Simulation summary

initially bare diamond(100), with symmetric dimers (2×1), after adsorbing 15.8 O per nm², 1.01 nm² cell
functional: HSE06//r2SCAN+rVV10
remark: a rebuilt layer, which a real surface needn't reach; r2SCAN+rVV10 missed its lab check on level shifts; r2SCAN+rVV10's magnetism here may be an artefact
highest occupied state of the slab relative to the vacuum level: -9.67 eV
CBM of the slab vs. vacuum: -6.34 eV

a-ZrO2, reaction Zr-O + HCl → Zr-Cl + H-O of one molecule with one Zr-O bond, bond selected as typical, Zr–O distance 2.18 Å, first shell of 7 O for the attacked Zr and 3 Zr for the leaving O, Zr–O–Zr angles involving the bond 102°, 103°
functional: r2SCAN on r2SCAN+rVV10 geometries
remark: the same calculation in r2SCAN+rVV10 missed its lab check on reaction energies; a learned potential made the glass; other bonds change too; the search is unsure in glasses with a metal; the molecule splits at another bond first; the attacked bond doesn't fully break
ΔrE relative to the infinitely separated molecule and glass, negative if exoergic: 1.36 eV

amorphous InGaZnO4, O atom (bonded to 4 Zn; 2.85 Å from the defect) at an O vacancy holding one H (charge -1; as H on metal; the missing O was bonded to 1 Ga and 2 Zn; nearest metals Zn at 1.9 Å, Ga at 2.0 Å, Zn at 2.1 Å, Ga at 2.6 Å and Zn at 2.9 Å)
functional: HSE06 on r2SCAN geometries
remark: such values missed their lab check; a learned potential made the glass; metals trap two of the electrons, and in HSE06 such forms are almost never as stable as charge +1; includes a lasting rearrangement of the glass
¹⁷O quadrupolar coupling constant C_Q: -1.91 MHz

amorphous HfO2 with 6.7 OH per nm², reaction O-H* + MoO2Cl2 → O-MoO2Cl* + HCl at a full inhibitor layer of butanethiol (bound by BuSH + OH* → C4H9S* + H2O; 3.3 per nm²), less one molecule per cell,, 1.19 nm² cell, gas at 10 Pa
functional: transition-state theory on rev-vdW-DF2//r2SCAN+rVV10
remark: not checked against measurements; one patch of a glass that a learned potential made; with estimated vibrations
log10 of the net rate per site in s⁻¹ at 250 °C, ignoring competing reactions: 3.0
log10 of the net rate per site in s⁻¹ at 400 °C, ignoring competing reactions: 2.1
log10 of the net rate per site in s⁻¹ at 550 °C, ignoring competing reactions: 1.5

clean Mo(110) surface, reaction Ru(EtCp)2 → Ru(EtCp)* + EtCp* (Ru(EtCp)2 = bis(ethylcyclopentadienyl)ruthenium) at a full inhibitor layer of butanal (bound by butanal → C4H7O* + ½ H2; 5.9 per nm²), less one molecule per cell,, supercell area 1.54 nm², p_gas = 10 Pa
functional: transition-state theory on r2SCAN+rVV10
remark: not checked against measurements; from a constrained structure, not a true saddle; the inhibitors move aside, over an unknown barrier; with estimated vibrations
log10 of the prefactor of the reaction from the adsorbed state in s⁻¹ at 250 °C: 12.9
log10 of the forward rate constant from the adsorbed state (s⁻¹) at 250 °C: -52.4

wurtzite ZnO in P63mc, C on O's site, charge +1, spin 3/2, about C3v symmetry, nucleus: Zn with 3 O at 1.93 to 1.94 Å and 1 C at 2.14 Å, 2.14 Å from the atom with the most spin, mean of 3 alike
functional: PBEsol on HSE06 geometries
remark: this charge is never the stable one
CQ(⁶⁷Zn): 29.7 MHz
∫(ρ↑ − ρ↓) dV over the atom's Voronoi cell: 0.124 electrons

SrTiO3 in its perovskite form, (110) film at +3% biaxial strain, space group Cc, pseudocubic axes a ≤ b, single domain at 0 K and fixed strain
functional: r2SCAN+rVV10 with PBEsol's Born charges and ε∞
remark: this method missed its lab check; the cell is polar, so this may be a frozen ferroelectric's response; omits the quantum motion that keeps real SrTiO3 non-polar
directionally averaged static relative permittivity εr: 82.7
static out-of-plane permittivity: 79.6
total (electronic + ionic) dielectric constant along a: 94.4
b-axis static dielectric constant: 94.4
static k value in the c direction: 59.5

rutile germanium dioxide, oxygen divacancy (Vac_{O}–Vac_{O}), global-minimum configuration found for each charge state
functional: r2SCAN meta-GGA
remark: not checked against measurements
defect relaxation volume in charge state +1 at EF = E_VBM: 5.6 Å^3
V_rel (q = +1, EF = CBM): 13.8 Å^3

amorphous Ga-Zn-O with Ga:Zn = 1:5, Ga atom (with a share of the trapped electrons; neighbours O at 1.90, 1.93 and 1.97 Å; nearest metal Zn at 2.41 Å; 2.93 Å from the defect) at an O vacancy holding one H (charge -1; as H on metal; the missing O was bonded to 1 Ga and 2 Zn; nearest metals Zn at 1.8 Å, Zn at 2.1 Å, Zn at 2.7 Å, Zn at 2.7 Å and Ga at 2.9 Å)
functional: r2SCAN meta-GGA
remark: such values missed their lab check; a learned potential made the glass; metals trap two of the electrons, and in HSE06 such forms are almost never as stable as charge +1
gallium-71 quadrupolar coupling C_Q: 36.0 MHz
η (EFG): 0.48

gaseous WMe5, name: pentamethyltungsten
functional: ωB97M-V without VV10//ωB97X-D3(BJ)
total dipole moment: 1.67 D

W(CO)6 adsorbed on OH-terminated 4H-SiC(0001), with one OH on each top Si atom, molecular adsorption, coverage 1.02 nm⁻²
functional: RPBE-D3//r2SCAN+rVV10
remark: not checked against measurements; an idealized termination
ΔE_ads (negative means binding): -0.39 eV

rutile (titanium dioxide), Cu atom occupying a Ti lattice site, charge -1, spin 1, about D2h symmetry, nucleus: O with 2 Ti at 1.91 to 1.92 Å and 1 Cu at 1.99 Å, 1.99 Å from the atom with the most spin, mean of 2 alike
functional: HSE06 hybrid DFT
net p-electron spin within the atom's projector augmented-wave sphere: 0.091 electrons

a-In–Ga–Zn–O with cation ratio In:Ga:Zn = 1:3:2, In atom (neighbours O at 2.05, 2.10 and 2.20 Å; H at 1.79 and 1.99 Å; nearest metal Zn at 3.08 Å; 1.58 Å from the defect) at an O vacancy holding two H (charge 0; as two H on metals; the missing O was bonded to 2 In, 1 Ga and 1 Zn; nearest metals In at 1.6 Å, Ga at 1.8 Å, Zn at 2.7 Å, In at 3.3 Å and Ga at 3.8 Å)
functional: r2SCAN ΔSCF
remark: not checked against measurements; a learned potential made the glass; the structure isn't a minimum in HSE06; includes a lasting rearrangement of the glass
In 3d core-level binding energy shift relative to the In average in the defect-free film: 0.24 eV

isolated neutral Cs–Ir diatomic system, energetically most favorable electronic state identified
functional: scalar-relativistic r2SCAN
energy of the highest occupied orbital at an internuclear distance of 1.5 Å: -5.48 eV
energy of the highest occupied orbital at an internuclear distance of 1.6 Å: -5.33 eV
energy of the highest occupied orbital at an internuclear distance of 1.8 Å: -4.28 eV
energy of the highest occupied orbital at an internuclear distance of 2 Å: -3.56 eV
energy of the highest occupied orbital at an internuclear distance of 2.2 Å: -3.93 eV
energy of the highest occupied orbital at an internuclear distance of 2.4 Å: -3.98 eV

gallium nitride (GaN), As–F defect pair (As_{N}–F_{i}), charge -1, atom: As with 4 Ga at 2.24 to 2.26 Å, part of the defect
functional: r2SCAN meta-GGA
ground-state partial charge on arsenic from Bader analysis: -0.94 e

polar orthorhombic ZrO2 whose cation sites are 12.5% Al and 6.25% Ti, with 3.12% of the O sites vacant to compensate, stress-free, one Zr26Al4Ti2O62 SQS, monodomain, 1 = long axis, 3 = polarization direction with fluorite as the nonpolar reference
functional: DFT-LDA
remark: not checked against measurements
piezoelectric tensor component e33: -2.08 C/m²
piezoelectric tensor component e31: -1.19 C/m²
piezoelectric tensor component e32: -1.36 C/m²
piezoelectric tensor component e15: -0.17 C/m²
piezoelectric tensor component e24: 0.51 C/m²

HfNiP in Pnma, r2SCAN structure, axes b < a < c
functional: r2SCAN+SOC + Boltzmann transport with a constant mean free path
remark: not checked against measurements
three-axis average of the transverse orbital MR at a field-mean free path product of 100 T nm: 2.9 %
three-axis average of the transverse orbital MR at a field-mean free path product of 1000 T nm: 65 %
orbital Δρ/ρ (B ∥ I, three-axis average, Bℓ = 100 T nm): 1.3 %
orbital Δρ/ρ (B ∥ I, three-axis average, Bℓ = 1000 T nm): 23 %

a free-standing (11-20) film of 2 cation layers cut from α (corundum, R-3c) Ga2O3, indexed on a 5.0 × 5.0 × 13.4 Å cell, bare
functional: r2SCAN+rVV10
remark: not checked against measurements; it may have no barrier to the lower form; only metastable
average bond length d_avg of surface O coordinated to 2 metal atoms: 1.81 Å
average Bader charge of surface O_2c: -1.23 e
average bond length d_avg of surface O coordinated to 3 metal atoms: 1.93 Å
average Bader charge of surface O_3c: -1.25 e
average bond length d_avg of surface O coordinated to 4 metal atoms: 2.03 Å
average Bader charge of surface O_4c: -1.30 e

the gas-phase reaction La(OiPr)3 + H2O → La(OH)(OiPr)2 + iPrOH
functional: transition-state theory on ωB97M(2)//PBE0-D3(BJ)
remark: not checked against measurements; the saddle lies below the separated products; the reactants first form a complex; the barrier from the reactants' complex may be much higher
log10 of the pseudo-first-order rate constant in s⁻¹ at 100 Pa of co-reactant and 400 °C: 6.8

initially clean Ge(100)-p(2×2) with buckled dimers after adsorption of 9.4 N atoms per nm², reaction NH3(g) → N(surface) + 3/2 H2(g), simulation cell with a 1.28 nm² cross-section parallel to the surface
functional: rev-vdW-DF2//r2SCAN+rVV10
remark: r2SCAN+rVV10 missed its lab check on metals; a rebuilt layer, which a real surface needn't reach
average reaction energy from zero to this coverage: 1.02 eV

the gas-phase ion-pair formation e⁻ + AlCl2(NEt2) → AlCl2⁻ + NEt2⁺ (rearranged) + e⁻
functional: B2GP-PLYP-D3(BJ)//ωB97X-D3(BJ)
remark: not checked against measurements
0 K thermochemical threshold energy: 6.81 eV

amorphous SiO2 with 4.1 OH/nm², reaction O-H* + Ru(acac)2(CO)2 → O-Ru(acac)(CO)2* + Hacac (Ru(acac)2(CO)2 = bis(acetylacetonato)dicarbonylruthenium) at a full inhibitor layer of bis(dimethylamino)dimethylsilane (bound by SiMe2(NMe2)2 + H* → SiC4H12N* + C2H7N; 2.1 per nm²), less one molecule per cell,, supercell area 1.45 nm², p_gas = 10 Pa
functional: transition-state theory on r2SCAN+rVV10
remark: not checked against measurements; one patch of a glass that a learned potential made; the reference layer relaxed to a lower form; the slab has a lower form; with estimated vibrations
log10 of the net rate per site in s⁻¹ at 150 °C, ignoring competing reactions: -12.6
log10 of the net rate per site in s⁻¹ at 250 °C, ignoring competing reactions: -10.8
log10 of the net rate per site in s⁻¹ at 350 °C, ignoring competing reactions: -9.6

AlF3* dissociation to AlF2* + F* at the (111) surface of rhodium
functional: RPBE//rev-vdW-DF2
barrier height from the adsorbed reactant to the transition state: 1.18 eV
energy of the activated complex relative to the reactant in the gas phase: 0.62 eV

gaseous GaMe2(OCH2CF3), name: dimethyl(2,2,2-trifluoroethoxo)gallium
functional: ωB97M-V without VV10//ωB97X-D3(BJ)
remark: not checked against measurements
mean static electronic polarizability ⟨α⟩: 12.5 Å^3